Calculated properties

Q: What does transition-state theory on optB88-vdW//r2SCAN+rVV10 give for the reaction [C4H12NSi]* + Mo(cht)(CO)3 → [C4H12NSi]Mo(cht)(CO)2* + CO (Mo(cht)(CO)3 = tricarbonyl(cycloheptatriene)molybdenum) at a full inhibitor layer of bis(dimethylamino)dimethylsilane (bound by SiMe2(NMe2)2 + H* → SiC4H12N* + C2H7N; 2.1 per nm²), less one molecule per cell, on amorphous SiO2 with 4.1 OH per nm² (1.45 nm² cell, gas at 10 Pa) (remark: not checked against measurements; a lower path may exist; from a constrained structure, not a true saddle; one patch of a glass that a learned potential made; the constraint may raise the top; the reference layer relaxed to a lower form; the slab has a lower form; with estimated vibrations)?
A: The log10(k/s⁻¹) from the adsorbed state at 250 °C is -7.0.

Q: What does LDA give for scandium-doped wurtzite AlN (41.7% of cation sites) with dopants filling consecutive basal planes in turn (variable-cell relaxation to zero stress, Al28Sc20N48 supercell) (remark: the same calculation in r2SCAN+rVV10 missed its lab check)?
A: The kt2 (electromechanical coupling) is 13.9 %.